Calculated properties

SrCu2Sb2 (100) surface [P4/nmm], film 9.0 angstroms in thickness / DFT (r2SCAN) / mean nearest-neighbor separation: 2.728 Å / film thickness measured between the outermost atomic centers: 7.306 Å / shortest interatomic contact: 2.552 Å
ScYN2 (110) surface [P4/mmm], film 7.1 angstroms in thickness / DFT (PBE) / mean nearest-neighbor separation: 2.276 Å / film thickness measured between the outermost atomic centers: 4.779 Å / shortest interatomic contact: 2.187 Å
C11b tungsten disilicide (001) surface, film 7.8 angstroms in thickness / DFT (PBEsol) / mean nearest-neighbor separation: 2.552 Å / film thickness measured between the outermost atomic centers: 6.369 Å / shortest interatomic contact: 2.550 Å
LaIn3 (111) surface [Pm-3m], film 8.3 angstroms in thickness / DFT (PBE) / mean nearest-neighbor separation: 3.294 Å / film thickness measured between the outermost atomic centers: 5.557 Å / shortest interatomic contact: 3.218 Å
Ta4InTe4Se4 [F-43m], (001) surface, 5.5 Å film / DFT (r2SCAN) / mean nearest-neighbor separation: 2.620 Å / film thickness measured between the outermost atomic centers: 3.272 Å / shortest interatomic contact: 2.500 Å
TaAl3 (tantalum trialuminide), film, in (100) orientation,, thickness ~8 Å, Pd replacing the outermost Al atoms / DFT (PBE) / mean nearest-neighbor separation: 2.653 Å / thickness between the outermost atoms: 5.740 Å / nearest-neighbour distance from a substitution site to the rest of the slab: 2.611 Å
cubic Sc3In (111) surface, film 5.2 angstroms in thickness / DFT (PBEsol) / mean nearest-neighbor separation: 3.084 Å / film thickness measured between the outermost atomic centers: 2.618 Å / shortest interatomic contact: 3.084 Å
RhPtAl2 (110) surface [P4/mmm], film 11.0 angstroms in thickness / DFT (PBE) / mean nearest-neighbor separation: 2.560 Å / film thickness measured between the outermost atomic centers: 8.923 Å / shortest interatomic contact: 2.473 Å
MoSi2 (molybdenum disilicide), film, in (001) orientation,, thickness ~8 Å, Ge replacing the outermost Si atoms / DFT (LDA) / mean nearest-neighbor separation: 2.579 Å / thickness between the outermost atoms: 6.566 Å / nearest-neighbour distance from a substitution site to the rest of the slab: 2.628 Å
In3Ga2As5 (010) surface [Cm], film 6.4 angstroms in thickness / DFT (PBE) / mean nearest-neighbor separation: 2.559 Å / film thickness measured between the outermost atomic centers: 4.920 Å / shortest interatomic contact: 2.464 Å
LaHg2 (11-20) surface [P6/mmm], film 12.5 angstroms in thickness / DFT (PBEsol) / mean nearest-neighbor separation: 3.044 Å / film thickness measured between the outermost atomic centers: 10.43 Å / shortest interatomic contact: 2.849 Å
MoN (molybdenum mononitride) [P63/mmc], (10-10) surface, film 9.9 angstroms in thickness / DFT (PBE) / mean nearest-neighbor separation: 2.129 Å / film thickness measured between the outermost atomic centers: 8.819 Å / shortest interatomic contact: 2.095 Å
TaO2 (tantalum dioxide) [I41/amd], (110) surface, film 4.3 angstroms in thickness / DFT (r2SCAN) / mean nearest-neighbor separation: 1.925 Å / film thickness measured between the outermost atomic centers: 3.139 Å / shortest interatomic contact: 1.898 Å
PdNi (11-20) surface [R-3m], film 6.6 angstroms in thickness / DFT (PBEsol) / mean nearest-neighbor separation: 2.482 Å / film thickness measured between the outermost atomic centers: 5.346 Å / shortest interatomic contact: 2.371 Å
RhCo2 [P-3m1], (11-20) surface, 5.2 Å film / DFT (PBE) / mean nearest-neighbor separation: 2.420 Å / film thickness measured between the outermost atomic centers: 3.955 Å / shortest interatomic contact: 2.365 Å
InSbSe3 [C2/m], sheet, 1 layer / r2SCAN+D3(BJ) / mean nearest-neighbor separation: 2.751 Å / thickness between the outermost atoms: 6.686 Å / length of lattice vector a: 3.976 Å / b: 6.880 Å
wurtzite magnesium telluride (11-20) surface, film 13.7 angstroms in thickness / DFT (r2SCAN) / mean nearest-neighbor separation: 2.756 Å / film thickness measured between the outermost atomic centers: 11.79 Å / shortest interatomic contact: 2.713 Å
Au3Cd2 [C2/m], (001) surface, 9.5 Å film / DFT (PBEsol) / mean nearest-neighbor separation: 2.757 Å / film thickness measured between the outermost atomic centers: 7.863 Å / shortest interatomic contact: 2.726 Å
BaAgAs (11-20) surface [P63/mmc], film 11.4 angstroms in thickness / DFT (r2SCAN) / mean nearest-neighbor separation: 2.829 Å / film thickness measured between the outermost atomic centers: 9.334 Å / shortest interatomic contact: 2.534 Å
W2S3Te [Pmc21], nanosheet, N = 2 layers / r2SCAN+D3(BJ) / mean nearest-neighbor separation: 2.454 Å / thickness between the outermost atoms: 10.12 Å / average layer-to-layer distance: 6.624 Å
CoCuSi2, film, in (010) orientation,, ~11 Å thick, indexed on the ordered crystal's axes, outermost Cu replaced by Li / DFT (PBEsol) / mean nearest-neighbor separation: 2.309 Å / thickness between the outermost atoms: 10.89 Å / nearest-neighbour distance from a substitution site to the rest of the slab: 2.567 Å
Heusler LiAg2Sn (110) surface, film 9.3 angstroms in thickness / DFT (PBEsol) / mean nearest-neighbor separation: 2.774 Å / film thickness measured between the outermost atomic centers: 7.702 Å / shortest interatomic contact: 2.754 Å
V (vanadium) [Im-3m], (311) surface, film 5.0 angstroms in thickness / DFT (PBE) / mean nearest-neighbor separation: 2.325 Å / film thickness measured between the outermost atomic centers: 3.947 Å / shortest interatomic contact: 2.229 Å
orthorhombic tungsten phosphide (001) surface, film 6.2 angstroms in thickness / DFT (PBEsol) / mean nearest-neighbor separation: 2.440 Å / film thickness measured between the outermost atomic centers: 5.274 Å / shortest interatomic contact: 2.433 Å
thortveitite-type indium germanate (110) surface, film 15.9 angstroms in thickness / DFT (PBE) / mean nearest-neighbor separation: 1.852 Å / film thickness measured between the outermost atomic centers: 15.27 Å / shortest interatomic contact: 1.752 Å
BaZnF4 (barium zinc fluoride) [Cmc21], (010) surface, film 14.6 angstroms in thickness / DFT (r2SCAN) / mean nearest-neighbor separation: 2.099 Å / film thickness measured between the outermost atomic centers: 12.81 Å / shortest interatomic contact: 1.938 Å
CrFeAs2 (010) surface [Pmc21], film 18.1 angstroms in thickness / DFT (PBEsol) / mean nearest-neighbor separation: 2.331 Å / film thickness measured between the outermost atomic centers: 16.78 Å / shortest interatomic contact: 2.255 Å
Pt3Au2Cu (100) surface [C2/m], film 17.0 angstroms in thickness / DFT (PBEsol) / mean nearest-neighbor separation: 2.668 Å / film thickness measured between the outermost atomic centers: 15.61 Å / shortest interatomic contact: 2.609 Å
BiSbSTe2 [R3m], sheet, 2 layers / PBE+D3(BJ) / mean nearest-neighbor separation: 2.928 Å / thickness between the outermost atoms: 16.98 Å / average layer-to-layer distance: 9.748 Å
Ni2GeSi, film, in (100) orientation,, thickness ~9 Å, Ti replacing the outermost Ge atoms / DFT (PBEsol) / mean nearest-neighbor separation: 2.336 Å / thickness between the outermost atoms: 7.846 Å / nearest-neighbour distance from a substitution site to the rest of the slab: 2.475 Å
In2GaAl2P5 (11-20) surface [R3m], film 4.0 angstroms in thickness / DFT (r2SCAN) / mean nearest-neighbor separation: 2.331 Å / film thickness measured between the outermost atomic centers: 2.668 Å / shortest interatomic contact: 2.277 Å
vacancy-ordered double perovskite cesium hexabromostannate (111) surface, film 18.7 angstroms in thickness / DFT (r2SCAN) / mean nearest-neighbor separation: 2.898 Å / film thickness measured between the outermost atomic centers: 15.72 Å / shortest interatomic contact: 2.621 Å